Q: What does rev-vdW-DF2//r2SCAN+rVV10 give for the etch step (*O)Si(CH3)3 + COF2(g) → (*O)SiF(CH3)2 + CH3(COF)(g) (COF2 replacing CH3) on α-cristobalite SiO₂(101) with 2.4 -OSi(CH3)3 nm⁻² and 2.4 OH nm⁻² (1.63 nm² cell) (remark: r2SCAN+rVV10 missed its lab check on barriers; the saddle may be that of another motion)?
A: The activation barrier (from the adsorbed state) is 1.43 eV, the transition-state energy (relative to the separated reactants) is 1.17 eV, the reverse barrier (from the adsorbed products) is 3.63 eV and the overall barrier (largest rise from any state to a later one, desorption included) is 1.43 eV.

Q: What does rev-vdW-DF2//r2SCAN+rVV10 give for the reaction RuCpEt(CO)2 → Ru(C5H5)Et(CO)* + CO (RuCpEt(CO)2 = dicarbonyl(cyclopentadienyl)(ethyl)ruthenium) on Si(100)-2×1:H, with a single H on every dimer atom (1.18 nm² cell) (remark: r2SCAN+rVV10 missed its lab check on barriers; a lower path may exist)?
A: The activation barrier (from the adsorbed state) is 2.20 eV and the transition-state energy (relative to the separated reactants) is 1.72 eV.